Formula	Space group	Case	Theory	Remark	Result
Si11C	Pmm2	neutral vacant Si site (site 3 of 7), 48-atom simulation cell	PBEsol	-	average outward relaxation of the first-neighbor shell around the defect -0.429 Å; largest displacement magnitude among host-lattice atoms 0.937 Å
Ca3Cu2Al7	C2/m	Ag substituting for Cu, 1 in 6	PBEsol	-	lattice parameter along the a axis 9.607 Å; lattice parameter b 5.546 Å; unit-cell parameter c 9.134 Å; avg. dopant–NN distance (6 neighbors) 2.627 Å; volume change per atom 1.004 %
MnBaP2Se8	P-3	(10-10) slab, film thickness 10.5 Å	HSE12s	-	maximum local spin moment 4.138 μ_B
Al12Ga3Zn	P4/mmm	neutral vacant Ga site (site 2 of 2), 32-atom simulation cell	r2SCAN	-	density of states N(E) averaged over approximately EF ± 0.4 eV 0.382 states/eV per atom
Ga2In2Mg	P4/mbm	(100) slab, film thickness 3.6 Å	WC	-	density of states N(E) averaged over approximately EF ± 0.2 eV 0.408 states/eV per atom
ZnCdTe2	R3m	Sb substituting for Zn, 1 in 7	rev-vdW-DF2	doubtful: it includes the strain energy of another functional's geometry	substitution energy E_sub 2.09 eV
AlZn2NO2	Cmc21	(100) slab, film thickness 9.5 Å	HSE06	-	electron affinity χ 2.87 eV
Sr4SbBr5	C2/m	(100) slab, film thickness 9.2 Å	sX-LDA	-	valence band maximum below the vacuum level 4.04 eV